Simulation summary

Crystal  Theory  Result
Al(CH3CH(CH2)CH3)2Cp adsorbed on Al/Cu-terminated θ-CuAl2(101)  rev-vdW-DF2  ΔZPE of adsorption -0.02 eV; adsorbate net charge from Bader charge analysis -0.28 e; adsorption-induced work function change at a coverage of one adsorbate per 1.88 nm² -0.20 eV; highest harmonic wavenumber of the adsorbate 3138 1/cm
adsorbed Al(C₂H₅)₃ on Al/Ru-terminated RuAl(110)  rev-vdW-DF2  ΔZPE of adsorption -0.05 eV; adsorbate net charge from Bader charge analysis 0.18 e; adsorption-induced work function change at a coverage of one adsorbate per 1.01 nm² -0.73 eV; highest harmonic wavenumber of the adsorbate 3022 1/cm